DFT results

| Compound | Symmetry | Theory | Calculated smallest valence-to-conduction band gap at the same k-point [eV] |
|---|---|---|---|
| InGaNAs | Pmc21 | HSE06 | 0.405 |
| CsIrSe2 | R3m | M11 | 6.545 |
| AsSCl | P21/m | HSE06+D3 | 1.937 |
| BaCa2Bi2 | P-3m1 | HSE06 | 1.671 |